Calculated properties

Calculations on hydrated F⁻ and NH₄⁺ cleaving the Ge-Ge bond of Ge(GeH₃)₂(OH)-GeH₃, a cluster model of Ge (adduct-free direct pathway, 1 M etchant as a preformed complex, 3 added explicit waters) with ωB97M-V/SMD//B3LYP-D4 (remark: this method missed its lab check; ωB97M-V's barriers for Ge and SiGe are far above those from measured etch rates) yield an electronic part (gas phase) of the Gibbs activation barrier at 25 °C of 54.1 kJ/mol, a continuum solvation contribution to ΔG‡ at 25 °C of 27.1 kJ/mol, a ΔZPVE term in ΔG‡ (25 °C) of -6.9 kJ/mol, a thermal enthalpy correction to ΔG‡ (excluding ZPE) at 25 °C of -0.9 kJ/mol and a −TΔ‡S (25 °C) of 57.5 kJ/mol. With harmonic transition-state theory on RPBE//rev-vdW-DF2, we obtain for the reaction Al(acac)Cl* → AlCl* + acac* on Al/Cu-terminated θ-CuAl2(101) (acac: acetylacetonate) (remark: DFT didn't follow the whole path) a log10 kf(200 °C) in s⁻¹ of 7.7, a log10 kf(300 °C) in s⁻¹ of 9.0, a log10 kf(400 °C) in s⁻¹ of 9.9 and a log10 kb (s⁻¹ per site, unit coverages) at 300 °C of 7.9. Calculations on MeCpPtMe3/(CH₃)₃CNH₂ thermal ALD of Pt on Pt(111) (doses: 10 Pa for 2 s then 100 Pa for 10 s, with 5 s purges) with a mean-field microkinetic model on rev-vdW-DF2 (worse than guessing on published processes) (remark: this model missed its lab check; the model has no sink for the precursor's carbon, so any that stays limits growth; no growth of Pt, with solid C favoured; that may be false, as this functional puts deposition too far uphill) yield a net growth per cycle (GPC) of Pt at 100 °C of 0.00 atoms/nm², a net growth per cycle (GPC) of Pt at 200 °C of 0.00 atoms/nm², a net growth per cycle (GPC) of Pt at 300 °C of 0.00 atoms/nm² and a net growth per cycle (GPC) of Pt at 400 °C of 0.00 atoms/nm². Calculations on the gas-phase reaction Ru(C2H5)Cp(CO)2 + SiH(CH₃)₃ → RuHCp(CO)2 + Si(CH₂CH₃)(CH₃)₃ with r2SCAN-D4//ωB97X-D3(BJ) (remark: not checked against measurements; part of the path wasn't followed, so the barrier may be higher) yield an activation enthalpy ΔH‡ at 298 K for the singlet pathway from isolated reactants of 175.5 kJ/mol. With LAK ΔSCF on r2SCAN geometries, we obtain for a Zn atom (neighbours O at 1.91, 1.95 and 1.99 Å; H at 1.78 Å; nearest metal Zn at 2.88 Å; 1.78 Å from the defect) at an O vacancy holding one H (charge +1; as H on metal; the missing O was bonded to 4 Zn; nearest metals Zn at 1.6 Å, Zn at 2.0 Å, Zn at 2.1 Å, Zn at 2.9 Å and Zn at 3.5 Å) in amorphous Ga-Zn oxide (Ga:Zn = 1:5) (remark: not checked against measurements; a learned potential made the glass; without the cell's charged background, about 0.2 eV higher per unit of positive charge) a ΔEB(Zn 2p) with respect to the pristine-film Zn average of 0.18 eV. Calculations on a hydroxyl's H at interstitial H (charge +1) in amorphous oxide of In and Zn in the atomic ratio 2:1 with LAK on r2SCAN geometries (remark: such values missed their lab check, which had only other elements; a learned potential made the glass; some sites aren't minima in HSE06; some sites include a lasting rearrangement of the glass) yield a ²H C_Q magnitude (mean of 32 sites) of 0.233 MHz, a minimum magnitude of the ²H quadrupolar coupling constant C_Q over 32 sites of 0.139 MHz, a ²H quadrupole coupling e²qQ/h (C_Q), largest magnitude among 32 sites of 0.304 MHz, a site-to-site variation in the absolute ²H quadrupole coupling constant C_Q (1σ, 32 sites) of 0.042 MHz, a ²H quadrupole coupling constant magnitude C_Q averaged over the 5 sites where the parent O is coordinated by 2 In of 0.209 MHz and an absolute ²H quadrupole coupling constant C_Q, averaged over the 10 sites where the attached O is coordinated by 2 In and 1 Zn of 0.225 MHz. With HSE06 ΔSCF on r2SCAN geometries, we obtain for an O atom (neighbours In at 2.11 Å (which has 5 O), In at 2.12 Å (6 O), In at 2.13 Å (3 O); 2.67 Å from the defect) at an O vacancy holding one H (charge -1; as H on metal; the missing O was bonded to 2 In and 2 Zn; nearest metals Zn at 2.1 Å, In at 2.2 Å, In at 2.3 Å, Zn at 2.8 Å and Zn at 3.0 Å) in amorphous In-Zn oxide (In:Zn = 1:3) (remark: not checked against measurements; a learned potential made the glass; it may ionize in a larger cell; metals trap two of the electrons, and in HSE06 such forms are almost never as stable as charge +1; without the cell's charged background, about 0.2 eV higher per unit of positive charge) a ΔEB(O 1s) with respect to the pristine-film O average of -0.28 eV. Calculations on Co replacing Si at the Σ11 (113)[11̄0] STGB in fluorite-structure NiSi₂ (replacing Si at the grain-boundary plane, solute density 1/0.72 nm⁻²) with r2SCAN (remark: not checked against measurements) yield an E_seg vs. substitutional solute in bulk NiSi₂ (E_seg < 0: segregation favored) of -0.36 eV. With ωB97M-V/C-PCM//B3LYP-D4, we obtain for hydrolysis of the Si-O bond of a Si(OH)₃-OSi(CH₃)₃ model cluster (silylated oxide or low-k film) under acidic attack by H₃O⁺ in aqueous solution (with 3 extra explicit water molecules and 1 M etchant, via an associative route) (remark: this method missed its lab check; probably too high, as the hydronium must stay beside the bond) an activation free energy at 25 °C (largest rise from the reactants or any earlier minimum) of 89.6 kJ/mol and a per-bond log10 TST rate (rate in s⁻¹) for 1 M etchant at T = 25 °C of -2.9. Calculations on an N atom (in C4H12N2Si; bonded to 2 C and Si) of reacted SiH2(NMe2)2 (split into C4H12N2Si (on Ir and O), H (on O) and H (on Ir)) on Ir(111)-(2×2) with 0.25 ML of O in fcc sites (coverage 0.98 × 10¹⁴ cm⁻²) with PBEsol ΔSCF on r2SCAN+rVV10 geometries (remark: its lab check passed, but had no case like this; other products may be lower) yield a binding energy of the N 1s photoemission line (zero at the Fermi level, calibrated using one measured line) of 398.40 eV. Calculations on gaseous ScH(NEtMe)2 (name: bis(ethylmethylamido)hydridoscandium) with ωB97M-V//ωB97X-D3(BJ) yield a N 2p contribution to the orbital from which the electron is removed in vertical ionisation of 70 %, a H 1s contribution to the orbital from which the electron is removed in vertical ionisation of 13 %, a Sc 3d contribution to the orbital from which the electron is removed in vertical ionisation of 7 %, a C 2p contribution to the orbital from which the electron is removed in vertical ionisation of 6 % and a hole-orbital RMS radius (vertical ionisation) of 1.7 angstrom. With HSE06, we obtain for the V_N–C_Si complex in beta-Si₃N₄ (3-fold Si-coordinated N site, mean distance 1.74 Å, total magnetic moment 1 μB for q = -2 and 0 μB for q = -3, metastable configuration for q = -3) (remark: the same atoms are lower as another defect; such values missed their lab check) a 0 K emission peak width (FWHM) for capture of a VBM hole by the -3 charge state of 0.59 eV. With PBEsol on r2SCAN geometries, we obtain for silver impurity atoms dissolved in MoC in P6̄m2, no. 187 (element-rich limits at μi = μi(pure element) or where a vacancy formation energy reaches zero, other compounds neglected) (remark: not checked against measurements) an activation energy for interstitial diffusion at equilibrium under Mo-rich conditions, referenced to the most stable site of 8.01 eV and an activation energy for interstitial diffusion at equilibrium under C-rich conditions, referenced to the most stable site of 8.46 eV. Calculations on SiMe3(NHSiMe3) adsorbed on Si(110), with one H on each top Si atom (molecular adsorption, coverage 0.80 nm⁻²) with RPBE-D3//r2SCAN+rVV10 (remark: not checked against measurements) yield an adsorption energy, defined as E(adsorbate/surface) − E(surface) − E(free adsorbate) of -0.47 eV. With ωB97M-V/SMD//B3LYP-D4, we obtain for the aqueous oxidation of the Si-H bond of SiF3-H by H2O2 with F⁻ (3 further explicit waters, etchant at 1 mol/L, its parts already together, multistep oxidation) (remark: this method missed its lab check; no saddle was found, so a constrained structure stands in for it) an electronic energy change from the separated reactants to the first transition state (forming the Si-O bond) of -27.8 kJ/mol. With r2SCAN, we obtain for a Ga atom (bonded to 5 O; to 4 O without the defect; 3.19 Å from the defect) at an O vacancy (charge 0; the missing O was bonded to 1 Ga and 3 Zn; nearest metals Zn at 1.4 Å, Zn at 1.8 Å, Zn at 1.8 Å, Ga at 3.2 Å and Zn at 3.2 Å) in amorphous oxide of Ga and Zn in the atomic ratio 1:2 (remark: such values missed their lab check; a learned potential made the glass; includes a lasting rearrangement of the glass) a C_Q(⁷¹Ga) of 25.8 MHz and an EFG asymmetry parameter η of 0.75. Calculations on an O atom (bonded to 4 Zn; 3.69 Å from the defect) at an O vacancy holding two H (charge 0; as two H on metals; the missing O was bonded to 2 Ga and 1 Zn; nearest metals Ga at 1.8 Å, Ga at 1.9 Å, Zn at 2.5 Å, Ga at 2.6 Å and Zn at 3.2 Å) in amorphous mixed oxide of indium, gallium and zinc in the atomic proportions 1:3:6 with r2SCAN (remark: not checked against measurements; a learned potential made the glass; with the core hole its sign may differ) yield an initial-state contribution to the O 1s binding energy shift from the average over O atoms in the defect-free film of 0.34 eV and an initial-state oxygen 1s core-electron binding energy minus that of the same atom without the defect of 0.16 eV. Calculations on wurtzite GaN co-doped with Ca (16.7% of cation sites) and Si (16.7% of cation sites) ((0001) film, biaxial strain ε = +2%, one Ga₃₂Ca₈Si₈N₄₈ quasirandom cell, lowest-lying unconstrained +P to −P path found, 48 f.u.) with r2SCAN (remark: not checked against measurements) yield a ferroelectric switching barrier of 75.7 meV per formula unit. Calculations on the aqueous cleavage of the Si-Si bond of SiHF-Si on an edge of a ten-atom cage cut from silicon and capped with H, as on a (100) face (a cluster model of silicon) by acid hydrolysis with H3O⁺ (etchant conc. 1 M, 3 added explicit waters, 2nd alternate to the lowest path located, associative type) with ωB97M-V/C-PCM//B3LYP-D4 (remark: this method missed its lab check; rough, as a constrained structure stands in for a saddle; probably too high, as the hydronium must stay beside the bond) yield an activation free energy at 25 °C (largest rise from the reactants or any earlier minimum) of 186.6 kJ/mol. Calculations on the Hᵢ–As_Ga complex in GaAs (-1 charge state, C_3v configuration) with HSE06 at r2SCAN's lattice yield a H–As bond length at the defect (64-site supercell, single k-point) of 1.576 angstrom. Calculations on CH2OH adsorbed on Al-terminated NiAl(100) with rev-vdW-DF2 yield a net QTAIM charge on the adsorbate of -0.89 e, a ΔΦ_ads at an area of 1.0 nm² per adsorbate of -0.54 eV and a highest adsorbate normal-mode frequency (harmonic approximation) of 3580 1/cm. With r2SCAN+rVV10, we obtain for diamond(111), with one H on each top C atom, after replacing 1.1 H per nm² by F (surface area of 0.88 nm² per cell) (remark: this method missed its lab check on level shifts) a highest occupied energy level in the top half of the slab with respect to vacuum of -4.13 eV and a conduction band edge of the slab's upper half on the absolute (vacuum) scale of -0.51 eV. With r2SCAN, we obtain for cubic SrTiO3 (Pm-3m) with W on 3.7% of the Ti sites (6.2×10²⁰ cm⁻³) (periodic array of neutral dopants, at the undoped r2SCAN lattice) (remark: not checked against measurements) a mean Δa/a0 (free cell) of 0.110 %, a linear lattice dilation per unit dopant density of 1.77 Å³ and a calculated shift in band-gap energy when only the dopants' lattice strain is included of -0.007 eV. Calculations on the point defect Li_Al in rhombohedral perovskite LaAlO₃ with r2SCAN with HSE06 band edges + a polaron self-interaction correction (remark: a charge may not be stable) yield a ZPL energy for electron capture by the -1 charge state of 4.43 eV, a Franck–Condon shift for electron capture at charge -1 of 1.16 eV, an avg. phonon energy (e⁻ capture at q = -1) of 58 meV, a Huang–Rhys factor (lower bound) for electron capture in the -1 charge state of 19.8, a classical barrier for nonradiative electron capture in the -1 charge state of 2.32 eV and a free-to-bound emission linewidth at room temperature (electron capture in charge state -1) of 0.68 eV.